DFT results

A neutral Al atom on Si's site in hydrogen-covered Si(001) (2×1 reconstruction, lateral strain −3.0%) (2.22 nm² cell) was studied in r²SCAN+rVV10, where its mean length of the Al atom's bonds to the host (in the sixth atomic layer) equals 2.39 Å, its mean length of the Al atom's bonds to the host (in the ninth atomic layer) equals 2.40 Å and its mean length of the Al atom's bonds to the host (in the top atomic layer, without that site's H) equals 2.39 Å.